crystal  symmetry  theory  average volume per atom [A^3/atom]
Ge4ScBi3Te10  Pm  r2SCAN meta-GGA  32.7